First-principles data

Ir$_3$CuZn$_4$ in I4/mmm, lithium at the zinc position (LiZn), x_Li = 12.5% | DFT-r2SCAN | DOS within ~0.4 eV of E$_F$: 0.464 states/eV per atom
InGa3Al4N2P6 in Cm | DFT-PBEsol | E$_{mix}$ (ref. In$_2$Al$_2$NP$_3$ and Ga$_2$Al$_2$NP$_3$, both P3m1): 41.26 meV per atom
MgZn$_6$Se$_5$Te$_2$ in R3m, neutral tellurium vacancy (VTe) (next to 4 Zn), 42-atom host supercell, chemical potentials taken from the elemental phases | r2SCAN+D4 (remark: doubtful: it includes the strain energy of another functional's geometry) | formation energy E$_f$: 3.2 eV
Cr2AlC in R3m, (11-20) surface, 8.4 Å film | DFT-r2SCAN (remark: doubtful) | DOS within ~0.2 eV of E$_F$: 0.452 states/eV per atom | spin polarisation near the Fermi level: 31.72 % | highest spin moment of any atom: 2.589 Bohr magnetons
chi-WCo$_3$, molybdenum at the cobalt position (MoCo), site fraction 1/18 | HISS | total spin moment per cell: 29.3 Bohr magnetons | highest spin moment of any atom: 2.070 Bohr magnetons
Pd$_3$AuP$_8$ in R-3, sulfur at the phosphorus position (SP) (next to 1 P and 3 Pd), x_S = 6.25% | DFT-r2SCAN | DOS within ~0.4 eV of E$_F$: 0.375 states/eV per atom
HfNbWC$_3$ in P3m1 | PET-MAD-S 1.6 (machine-learned potential) | Hill-averaged shear modulus G$_H$: 158.9 GPa | VRH Young's modulus: 399.0 GPa | second-order elastic constant C$_{11}$: 479.7 GPa | second-order elastic constant C$_{12}$: 167.2 GPa | second-order elastic constant C$_{13}$: 178.8 GPa | second-order elastic constant C$_{33}$: 436.4 GPa
ordered AgAlSTe$_{0.5}$Se$_{0.5}$ in P1 | DFT-HSE06 | Hill-averaged shear modulus G$_H$: 19.93 GPa | VRH Young's modulus: 53.41 GPa | E$_{mix}$ (ref. AgAlSTe and AgAlSSe, both Cc): 4.214 meV per atom | isotropic Poisson ratio (VRH): 0.340 | aggregate compressional wave velocity V$_P$: 4.222 km/s | transverse acoustic velocity v$_T$ in polycrystalline form: 2.079 km/s